Computed values

Formula, Symmetry, Case, Theory, Remark, Result, lab value
Zn5SSe2Te2, Cm, -, DFT (PBEsol), without LO-TO splitting, highest Γ-point phonon frequency 296 1/cm, -
NbFeIrAl, F-43m, -, SCAN+rVV10, -, electronic density of states near the Fermi level (within about 0.4 eV) 0.393 states/eV per atom; spin polarization near the Fermi level 77.57 %; largest local magnetic moment (spin contribution) 1.308 μ_B, -
(010)-oriented ordered Cs0.2Rb0.8F surface, C2/m, 4.0 Å film, hybrid DFT (HSE06), -, CBM depth below vacuum 0.69 eV, -
MnFeAs, F-43m, -, PET-OMat-S (machine-learned potential), -, isotropic aggregate VP 5.877 km/s; isotropic aggregate VS 2.914 km/s; Debye temperature (elastic) 407.7 K, -
1T-CoSe2, -, "freestanding sheet, 2 layers", r²SCAN+rVV10, -, electronic density of states near the Fermi level (within about 0.2 eV) 0.616 states/eV per atom, -
BaSr4O5, C2/m, -, hybrid DFT (HSE06), -, lattice constant a 12.28 Å; b-axis lattice constant 3.693 Å; c 9.081 Å; density 5.264 g/cc; nearest-neighbor distance averaged over all atoms 2.549 Å; lattice angle β of the conventional cell 119.5 deg, -
Hf2MnCo3, R-3m, "neutral Mn vacancy, 24-atom cell", hybrid DFT (HSE06), -, electronic density of states near the Fermi level (within about 0.4 eV) 0.434 states/eV per atom; spin polarization near the Fermi level -1.32 %; total magnetic moment per cell 19.98 μ_B; largest local magnetic moment (spin contribution) 3.285 μ_B, -
BaSrLa2CoTe2O12, R3, -, DFT (PBEsol), -, volume 13.2 Å³/atom, -
TiIrGa5, P4/mmm, "Si_Ga (11-fold site), 20% Si", hybrid DFT (HSE06), -, electronic density of states near the Fermi level (within about 0.4 eV) 0.329 states/eV per atom, -
Sr5InGe2, Fmmm, "Ge_In (q = 0), 32-atom cell", r²SCAN+D3(BJ)-ATM, -, electronic density of states near the Fermi level (within about 0.4 eV) 0.669 states/eV per atom, -
MgCd2Hg2Te5, Cm, -, DFT (r2SCAN), -, lattice constant a 8.025 Å; b-axis lattice constant 4.634 Å; c 19.03 Å, -
monoclinic As2Te3, -, -, HSE06+D3(BJ), -, calculated maximum gap around the Fermi energy 0.762 eV; calculated energy gap between occupied and unoccupied states 0.762 eV, band gap = 1.0 eV (298 K)
Sr2Cu4SnGe3, P-4m2, "Cu_Sn (q = 0), 40-atom cell, from the pure elements", DFT (LDA), doubtful: it includes the strain energy of another functional's geometry, defect formation enthalpy ΔHf 0.98 eV, -
GdNiGa4, P21/m, "Zr substituting for Gd, 1 in 4", DFT (PBEsol), -, electronic density of states near the Fermi level (within about 0.4 eV) 0.391 states/eV per atom; spin polarization near the Fermi level -18.51 %; total magnetic moment per cell 20.93 μ_B; largest local magnetic moment (spin contribution) 6.904 μ_B, -
Sc6PtBi2, P31m, "Bi_i (q = 0), 27-atom cell", optB86b-vdW, -, electronic density of states near the Fermi level (within about 0.4 eV) 1.003 states/eV per atom, -
(11-20)-oriented Ru2Co3Ni surface, P3m1, 5.2 Å film, hybrid DFT (HSE06), doubtful, E_vac − EF 4.34 eV, -
AlB2-type NbB2, -, "Ga_Nb, 6.25% Ga", r²SCAN+D3(BJ), -, electronic density of states near the Fermi level (within about 0.4 eV) 0.320 states/eV per atom, -
Ag2ZnBr4, P-42m, -, GFN1-xTB (tight binding), -, Debye temperature (elastic) 107.0 K, -
NaMg2AlSe4, I-42m, -, DFT (r2SCAN), -, conduction-band effective mass 0.23 m_e, -
(100)-oriented Ca3Ir2B surface, C2/c, 4.5 Å film, DFT (r2SCAN), -, E_vac − EF 3.18 eV, -
(010)-oriented Cd3S2Te surface, Imm2, 12.8 Å film, hybrid DFT (HSE06), -, calculated direct band gap 1.738 eV, -
RaFeTeO6, P312, "neutral O vacancy, 27-atom cell, from the pure elements", r²SCAN+rVV10, doubtful: the cell isn't fully relaxed, defect formation enthalpy ΔHf 2.00 eV, -
(11-20)-oriented LiBaP surface, P6_3/mmc, 11.2 Å film, HSEsol, -, calculated E_gap 1.26 eV, -
alpha-Ti2O3, -, "Pb_Ti, 1 in 16", DFT (PBEsol), -, electronic density of states near the Fermi level (within about 0.4 eV) 0.541 states/eV per atom, -